At the r2SCAN+U level, cubic Cr$_2$O$_5$ (I2$_1$3, cubic) shows a mass per unit volume of 1.60 g/cm³, an energy relative to the most stable decomposition products of 205 meV per atom and a density of states at the Fermi energy of 0.19 per eV per atom.

According to DFT-PBE, tetragonal Zr$_2$Sc (I4/mmm, tetragonal) has a mass per unit volume of 5.37 g/cm³, an energy relative to the most stable decomposition products of 65 meV per atom, a cohesive energy of 5.46 eV per atom and a density of states at the Fermi energy of 1.69 per eV per atom.

According to DFT-r2SCAN, ThPdSn (F-43m) has a mass per unit volume of 9.75 g/cm³, an energy relative to the most stable decomposition products of -116 meV per atom and a cohesive energy of 5.39 eV per atom.

At the DFT-r2SCAN level, rhombohedral Ir$_3$YLaSi (R$\bar{3}$m, rhombohedral) shows a mass per unit volume of 12.78 g/cm³, a cohesive energy of 6.60 eV per atom and a density of states at the Fermi energy of 0.535 per eV per atom.